Calculated properties

Crystal	Symmetry	Theory	Result
Pt5In2S6	P21/c, #14	r²SCAN shifted to the HSE06 gap	theoretical blueshift of the absorption onset from the bandgap 0.20 eV; absorption threshold for vertical transitions at α = 10 μm⁻¹ 1.25 eV; direct-transition absorption coefficient α(589 nm) 36 per μm; theoretical maximum power conversion efficiency of a 0.5 μm thick solar cell from direct absorption 16.0 %
Sr2RuIrSi2	P-4m2, #115	r²SCAN	average volume per atom 25 A^3/atom
LaC	C2/m	r²SCAN+rVV10	bulk elastic modulus 35 GPa
MnFeRh4Ga2	P4/mmm, #123	r²SCAN	CIE L* 77; colour parameter a* 1; CIE b* 1; chroma (C*ab) 1